DFT results

hybrid DFT (HSE06) predicts that a neutral Si interstitial (Si_{i}) in Au5SbSi in P4/mmm, No. 123 (supercell of 28 atoms) has a density of states N(E) averaged over approximately E_F ± 0.4 eV of 0.240 states/eV per atom.
DFT-LDA gives a sheet of BiTeSe4 in P2/m (2 layers) an energy of cleavage of 0.34 J m-2.